First-principles data

| Crystal | Symmetry | Functional | Formation energy [eV/atom] |
|---|---|---|---|
| CrMgGd2O6 | P-1, No. 2 | r2SCAN+U | -3.15 |
| Bi2PmTl3S6 | C2/m, No. 12 | r2SCAN+rVV10 | -0.90 |
| Ga5ZnCo2 | P4_2/m, No. 84 | r2SCAN | -0.19 |
| C11H8IN3O2 | P-1 | r2SCAN+rVV10 | -0.09 |
| Fe2SrSi2 | I4/mmm, No. 139 | r2SCAN | -0.25 |
| Au3Ag3Mg2 | Immm, No. 71 | r2SCAN | -0.27 |
| AuPt5Y2 | Pbam, No. 55 | r2SCAN | -1.03 |
| NbScCa2O6 | C2/m, No. 12 | r2SCAN | -3.40 |
| C15H21N2P | P-1 | r2SCAN+rVV10 | -0.10 |
| NiRuRhIr | R3m | r2SCAN | 0.04 |
| Ac2CeRb3O6 | C2/m, No. 12 | r2SCAN+U | -2.86 |
| VAgCs2Cl6 | C2/m, No. 12 | r2SCAN+U+rVV10 | -1.71 |
| IrScGe | P-62m, No. 189 | r2SCAN | -1.03 |
| Nb5Cr4Mn | P4/mmm | r2SCAN | 0.14 |
| Ir3Ti2Y | P4/mmm, No. 123 | r2SCAN | -0.94 |
| Au3Ag6Pd2 | P-1, No. 2 | r2SCAN | -0.10 |
| C6H10N4O4 | P-1, No. 2 | r2SCAN+rVV10 | -0.51 |
| Li3CmSb2 | P-3m1 | r2SCAN | -0.93 |
| FeMnBr6 | C2/c, No. 15 | r2SCAN+U+rVV10 | -0.76 |
| Ba3Pu2MoO9 | Pc | r2SCAN+U | -3.11 |
| AgCs5O2Se | P4/mmm, No. 123 | r2SCAN+rVV10 | -1.15 |
| KAgZnCl4 | P21/m | r2SCAN+rVV10 | -1.46 |
| Ni2SrGe | R-3m, No. 166 | r2SCAN | -0.41 |
| SnPd8Sb2 | Cm, No. 8 | r2SCAN | -0.44 |